Computed values

* monoclinic BaPbO2 (barium lead oxide) (C2/c): r2SCAN, averaged at 300 K ⟨mh*⟩ 1.07 mₑ
* cubic LaRhGe (lanthanum rhodium germanide) (P2_13): r2SCAN formation energy -0.96 eV/atom
* FeSi-type CoSi: r2SCAN ⟨σ_abs⟩/V over the 400–700 nm band for a small sphere in H₂O 11.0 μm² per μm³
* triclinic SrSb2O2S2 (P-1): r2SCAN+rVV10 formation energy -1.49 eV/atom